{"formula": "LaH₂Cl", "sg": "R3̄m, rhombohedral", "xc": "HSE06+D3", "calculated smallest direct gap [eV]": 3.538}